Computed values

| Compound | Symmetry | System | Theory | Result |
|---|---|---|---|---|
| A15 Mo₃Ge | - | (100) surface plane | RPBE | RPBE-calculated hydrogen adsorption energy ΔE_H* -0.72 eV; E_ads of OH (RPBE) -0.994 eV; H adsorption energy minus OH adsorption energy (RPBE) 0.28 eV |
| PdCeAs | P6₃/mmc | (101̄2) surface plane | RPBE | RPBE-calculated hydrogen adsorption energy ΔE_H* -0.63 eV; RPBE-calculated oxygen adsorption energy ΔE_O* -2.12 eV; DFT-RPBE ΔΔE_ads(H − O) 1.48 eV |
| Zr₅CSb₃ | P6₃/mcm | (101̄0) surface plane | RPBE | RPBE-calculated hydrogen adsorption energy ΔE_H* -0.74 eV; RPBE-calculated chlorine adsorption energy ΔE_Cl* -2.24 eV; DFT-RPBE ΔΔE_ads(H − Cl) 1.49 eV |
| SnPt₄Ni₃ | I4/mmm | (001) surface plane | RPBE | RPBE-calculated hydrogen adsorption energy ΔE_H* -0.11 eV; RPBE-calculated sulfur adsorption energy ΔE_S* -0.472 eV; DFT-RPBE ΔΔE_ads(H − S) 0.36 eV |
| Ru₂HfSc | Fm3̄m | (110) surface plane | RPBE | RPBE-calculated hydrogen adsorption energy ΔE_H* -0.89 eV |
| Hg₂Zr | I4/mmm | (001) surface plane | RPBE | RPBE-calculated hydrogen adsorption energy ΔE_H* 0.35 eV |
| Nb₂Ti₃ | I4/mmm | (001) surface plane | RPBE | RPBE-calculated hydrogen adsorption energy ΔE_H* -0.86 eV |
| chalcopyrite ZnSiAs2 | I-42d | (102) surface, slab: large | RPBE | RPBE-calculated hydrogen adsorption energy ΔE_H* -0.33 eV; E_ads of CH₃ (RPBE) 0.06 eV; H adsorption energy minus CH₃ adsorption energy (RPBE) -0.39 eV |
| La2Pd3Ga2 | Cmcm | (112) surface | RPBE | RPBE-calculated hydrogen adsorption energy ΔE_H* -0.248 eV; E_ads of CO (RPBE) -0.84 eV; H adsorption energy minus CO adsorption energy (RPBE) 0.59 eV |
| TiNi₂O₄ | Fd3̄m | (100) surface plane | RPBE | RPBE-calculated hydrogen adsorption energy ΔE_H* -0.50 eV; E_ads of OOH (RPBE) 3.609 eV; H adsorption energy minus OOH adsorption energy (RPBE) -4.11 eV |
| Ti3SiC | Cmcm | (130) surface | RPBE | RPBE-calculated hydrogen adsorption energy ΔE_H* -1.12 eV |
| Ru₂CoMn₃As₃ | Amm2 | (102) surface plane | RPBE | RPBE-calculated hydrogen adsorption energy ΔE_H* -0.53 eV; E_ads of CO (RPBE) -1.343 eV; H adsorption energy minus CO adsorption energy (RPBE) 0.81 eV |
| IrBa₃O₅ | Immm | (001) surface plane | RPBE | RPBE-calculated hydrogen adsorption energy ΔE_H* -0.31 eV; RPBE-calculated sulfur adsorption energy ΔE_S* 0.22 eV; DFT-RPBE ΔΔE_ads(H − S) -0.53 eV |
| IrAl₂O₆ | P4₂/mnm | (110) surface plane | RPBE | RPBE-calculated hydrogen adsorption energy ΔE_H* -1.33 eV; E_ads of CH₃ (RPBE) -0.06 eV; H adsorption energy minus CH₃ adsorption energy (RPBE) -1.27 eV |
| Mn3Co4Al | I4/mmm | (100) surface, slab: large | RPBE | RPBE-calculated hydrogen adsorption energy ΔE_H* -0.69 eV; RPBE-calculated sulfur adsorption energy ΔE_S* -2.46 eV; DFT-RPBE ΔΔE_ads(H − S) 1.76 eV |
| Ta5Ga2Sn | Fmmm | (011) surface, slab: large | RPBE | RPBE-calculated hydrogen adsorption energy ΔE_H* -1.069 eV |